Simulation summary

Ho/SiGe(100) stack by DFT (r2SCAN) → interfacial energy γ -2.57 J m-2
GaAsP (P content 43.75%)/AlAsP (P content 56.25%) heterostructure, coherently strained to (001)-oriented GaAs by HSE06 + SOC → band offset CBM(AlAs0.4375P0.5625) − CBM(GaAs0.5625P0.4375) -0.411 eV, band offset VBM(GaAs0.5625P0.4375) − VBM(AlAs0.4375P0.5625) 0.641 eV, calculated bandgap of GaAs0.5625P0.4375 1.672 eV, calculated bandgap of AlAs0.4375P0.5625 1.902 eV
SnO2(100) (P42/mnm)/MgSiN2(100) (Pna21) by r2SCAN+rVV10 → work per unit area to separate the interface into two free surfaces 2.41 J m-2, minimum distance across the interface d_min 1.68 Å, interface dipole barrier 1.98 eV
Pm-3m PrHg(111) on P63/mmc MoTe2(0001) by r2SCAN+rVV10 (remark: this method failed a lab check: work of separation) → work per unit area to separate the interface into two free surfaces 0.89 J m-2
In(101) on NaTaO3(001) (orthorhombic perovskite structure) by r2SCAN+rVV10 with HSE06 band edges → n-type barrier height 0.14 eV
largely disordered BaTi/HfO2 stack, interfacial oxygen 2 nm⁻² by DFT (r2SCAN) (remark: a learned potential made the glass; this method failed its lab check) → effective gate work function φ_m,eff 3.334 eV
PtSi(100) (Pnma)/PbBrF(001) (P4/nmm) by r2SCAN+rVV10 → minimum distance across the interface d_min 2.48 Å, interface dipole barrier -0.10 eV
MnBi(10-10) (P63/mmc)/TiPtSn(110) (F-43m) by r2SCAN+rVV10 (remark: this method failed a lab check: work of separation) → work per unit area to separate the interface into two free surfaces 2.15 J m-2
Al in place of Si at the interface of C49-TiSi2(010) on Si(001), 1.69×10¹⁴ per cm² by DFT (r2SCAN) (remark: a nearly equal site gives another shift; the contact is strongly strained; an idealized interface; this method failed its lab check) → relative energy E_rel on an interior Si lattice site (main interface site taken as zero) 1.13 eV, energy at the substitutional site in the sixth Si atomic layer relative to the main interface site 1.05 eV, energy difference ΔE (substitutional site in the 3rd Si atomic plane minus main interfacial site) 0.66 eV, E(Si site, 1st atomic layer of Si) − E(main interface site) 0.00 eV, E(X_Si, first atomic layer of C49-TiSi2) − E(X, main interface site) 0.09 eV, relative energy of the substitutional impurity on the Si site in the third atomic layer of C49-TiSi2, referenced to the main interface site 0.17 eV
LaMg2(111) (Fd-3m)/Ca2Pt3O8(0001) (R-3m) by r2SCAN+rVV10 → minimum distance across the interface d_min 1.98 Å
TbAs(100) (Fm-3m)/LiNbO2(0001) (P63/mmc) by r2SCAN+rVV10 → minimum distance across the interface d_min 2.53 Å, interface dipole barrier 2.41 eV
Ca2PI(0001) (R-3m)/SnS2(0001) (P-3m1) by r2SCAN+rVV10 → work per unit area to separate the interface into two free surfaces 0.13 J m-2, minimum distance across the interface d_min 3.58 Å, interface dipole barrier -0.28 eV
Ag2F(10-10) (P-3m1)/InGaP2(100) (P-4m2) [zincblende (110)] by r2SCAN+rVV10 → minimum distance across the interface d_min 2.16 Å, interface dipole barrier 0.08 eV
P-421c Pd4S(100) on F-43m BeTe(110) by r2SCAN+rVV10 with HSE06 band edges (remark: this method failed a lab check: a barrier's change between two metals on one substrate) → n-type barrier height 1.61 eV, p-type barrier height 0.78 eV
SrSnO3/LaScO3 heterostructure, coherently strained to (001)-oriented SrSnO3 by a dielectric-dependent hybrid + SOC (remark: this method failed a lab check: barrier for electrons) → band offset CBM(LaScO3) − CBM(SrSnO3) 2.541 eV
In(001) (I4/mmm)/TiH2(112) (I4/mmm) by r2SCAN+rVV10 → work per unit area to separate the interface into two free surfaces 1.44 J m-2, minimum distance across the interface d_min 2.33 Å, ΔΦ (In relative to TiH2) 0.72 eV